Within r²SCAN, TaMoIr<sub>2</sub> in #123 is found to have a DOS near E<sub>F</sub> (about ±0.4 eV) of 0.728 states/eV per atom.
USb in #221 was studied in MGGAC, where its DOS near E<sub>F</sub> (about ±0.4 eV) equals 1.127 states/eV per atom, its spin polarisation near the Fermi level equals 77.30 % and its largest on-site spin moment equals 2.858 μ_B. Measurements on USb (NaCl type, Fm-3m) find an ordered moment of 2.8 μB (for U).
Within GGA-PBEsol, a Ni-on-Fe substitution in Sc<sub>3</sub>FeSi<sub>3</sub> in #12 (sublattice concentration 1/6) is found to have a DOS near E<sub>F</sub> (about ±0.4 eV) of 0.634 states/eV per atom.
Within HSE, a Mn-on-Ni substitution (next to 6 Ni and 6 Pt) in NiPt in #26 (sublattice concentration 1/12) is found to have a DOS near E<sub>F</sub> (about ±0.4 eV) of 0.323 states/eV per atom, a spin polarisation near the Fermi level of -27.39 %, a cell spin magnetic moment of 20.56 μ_B and a largest on-site spin moment of 4.152 μ_B.
Within HSE, LaAg<sub>3</sub>Zn<sub>2</sub> in #194 is found to have a DOS near E<sub>F</sub> (about ±0.4 eV) of 0.406 states/eV per atom.
Within GGA-PBEsol, a neutral Al vacancy (site 3 of 4) in IrCu2Al9 in P4/mmm (48-atom cell) is found to have a DOS near E<sub>F</sub> (about ±0.4 eV) of 0.348 states/eV per atom.
A neutral V vacancy (site 3 of 3) in TiNb2V3N6 in P1 (36-atom cell) was studied in r²SCAN (remark: doubtful), where its DOS near E<sub>F</sub> (about ±0.4 eV) equals 0.389 states/eV per atom, its spin polarisation near the Fermi level equals 8.66 %, its cell spin magnetic moment equals 5.36 μ_B and its largest on-site spin moment equals 1.408 μ_B.
Within HISS, a neutral Si interstitial in Si6C in R3m (42-atom cell) is found to have a DOS near E<sub>F</sub> (about ±0.4 eV) of 0.044 states/eV per atom.
mitrofanovite Pt<sub>3</sub>Te<sub>4</sub> was studied in HSE, where its DOS near E<sub>F</sub> (about ±0.4 eV) equals 0.271 states/eV per atom.
ordered Hf<sub>0.25</sub>Zr<sub>0.75</sub>Si<sub>2</sub> in #8 was studied in GGA-PBEsol, where its DOS near E<sub>F</sub> (about ±0.4 eV) equals 0.274 states/eV per atom, its isotropic shear modulus μ (Hill approximation) equals 102.4 GPa, its Hill-averaged Young's modulus equals 245.7 GPa, its highest Γ-point phonon frequency of the simulation cell equals 445.0 1/cm, its ΔH<sub>mix</sub> relative to HfSi<sub>2</sub> (Cmcm) and ZrSi<sub>2</sub> (Cmcm) equals -0.289 meV per atom and its Poisson's ratio ν<sub>H</sub> in the Hill approximation equals 0.200.
Within GGA-PBEsol, Ca<sub>6</sub>AgGa<sub>5</sub> in #65 is found to have a DOS near E<sub>F</sub> (about ±0.4 eV) of 0.503 states/eV per atom.
Within HSE, a Mn-on-Ni substitution (site 1 of 4) in Fe<sub>4</sub>Pt<sub>3</sub>Ni<sub>7</sub> in #123 (14.3% Mn doping) (remark: doubtful: it relaxed to a cell whose proportions differ from the given one's by over 8%) is found to have a DOS near E<sub>F</sub> (about ±0.4 eV) of 0.349 states/eV per atom, a spin polarisation near the Fermi level of -33.66 %, a cell spin magnetic moment of 24.03 μ_B and a largest on-site spin moment of 4.325 μ_B.
Within r2SCAN+SOC, BaGa<sub>3</sub>Al<sub>4</sub> in #123 (remark: doubtful) is found to have a DOS near E<sub>F</sub> (about ±0.4 eV) of 0.234 states/eV per atom.
A neutral Zr-on-Hf antisite (site 1 of 2) in Hf2ZrTaS8 in P2/m (24-atom cell) was studied in r2SCAN+D3(BJ), where its DOS near E<sub>F</sub> (about ±0.4 eV) equals 0.279 states/eV per atom.
Within GGA-PBEsol, Sc<sub>6</sub>SiSe<sub>3</sub>S<sub>2</sub> in #12 is found to have a DOS near E<sub>F</sub> (about ±0.4 eV) of 0.441 states/eV per atom, an isotropic shear modulus μ (Hill approximation) of 56.47 GPa, a Hill-averaged Young's modulus of 140.8 GPa, a Poisson's ratio ν<sub>H</sub> in the Hill approximation of 0.247, a polycrystalline P-wave velocity of 6.176 km s⁻¹ and a shear sound speed (polycrystalline) of 3.582 km s⁻¹.
Within vdW-DF-C09, a neutral S interstitial in Mo3S3I in R-3 (28-atom cell) is found to have a DOS near E<sub>F</sub> (about ±0.4 eV) of 0.475 states/eV per atom.